* MoCa2SeO8 in I-4: HSE06 calculated E_g (direct) 5.555 eV
* C5H5NS3 in P-1: HSE06+D3(BJ) calculated E_g (direct) 2.436 eV
* C14H14N4O4 in P-1: HSE06+D3(BJ) calculated E_g (direct) 3.186 eV
* C10HgMn2O10 in P-1, +1.5% biaxial strain in the (010) plane: RS-DDH calculated E_g (direct) 5.031 eV
* C20H16Br2 in P-1, at 1.5 GPa: rVV10 calculated E_g (direct) 2.900 eV
* Ba5Sb2OTe in P4/mmm: MN12-SX calculated E_g (direct) 1.001 eV
* ordered Zn0.5Hg0.5S0.5Se0.5 in P3m1: PBEsol calculated E_g (direct) 0.208 eV
* AlPd2Ti2Sb in Ama2, at 2.5 GPa: HSE06 calculated E_g (direct) 0.983 eV
* ordered Hf0.5Zr0.5SnS4 in P2/m, sheared by +2.25% between the [100] and [010] axes: PBEsol0 calculated E_g (direct) 2.238 eV
* zinc oxide (ZnO) in R3m: PBEsol calculated E_g (direct) 0.624 eV; vs observed: ZnO (adamantine, P63mc): band gap = 3.3 eV (300 K)
* KNaSrCaCl6 in R3, on the lattice of KNaSrCaBr6: CAM-B3LYP calculated E_g (direct) 9.032 eV
* C14H18Br2At2N2 in P-1: r²SCAN calculated E_g (direct) 2.693 eV
* ordered Cd0.25Zn0.75S0.75Se0.25 in Cm, keeping the MgZn3S3Se lattice: HSE06 calculated E_g (direct) 2.741 eV
* wurtzite magnesium telluride in P6_3mc: HSE06 calculated E_g (direct) 3.278 eV; vs observed: band gap = 3.49 eV (β, wurtzite, direct)
* ordered Cs1.5Na1.5Sb in P3m1, keeping the Cs3Na3Bi2 lattice: PBEsol+D3(BJ) (remark: doubtful: the gap is so narrow that the bands may be crossed or inverted) calculated E_g (direct) 0.108 eV
* Cs2RbTl3I6 in C2/m: PBE0 calculated E_g (direct) 4.553 eV
* AlSCl in R3m, uniaxial [11-20] strain of +1.6%, laterally clamped: LDA calculated E_g (direct) 3.438 eV
* Hf3ZrS4Se4 in P-3m1: rev-vdW-DF2 (remark: doubtful: the gap is so narrow that the bands may be crossed or inverted) calculated E_g (direct) 0.918 eV
* ordered GaO3Br0.5Cl0.5 in R3m: HSE06 calculated E_g (direct) 4.470 eV, Voigt–Reuss–Hill shear modulus 7.06 GPa, E_Hill 17.60 GPa, c11 33.06 GPa, c12 14.08 GPa, c13 5.51 GPa
* ordered In0.6Al0.3Ga0.1P in Pm, -3% biaxial strain parallel to (100): r²SCANh calculated E_g (direct) 1.962 eV
* BiF3 in P63/mmc, at 10 GPa: HSE06 calculated E_g (direct) 7.065 eV, 50th-percentile optical transition energy 9.978 eV
* Na2AgBiS4 in I-4: B1WC calculated E_g (direct) 1.612 eV
* InB6Sb7 in R3: HSEsol calculated E_g (direct) 2.172 eV, hole conductivity effective mass (directional harmonic mean) 0.198 mₑ
* HgMg2S2Te in P3m1: HSE06 calculated E_g (direct) 0.388 eV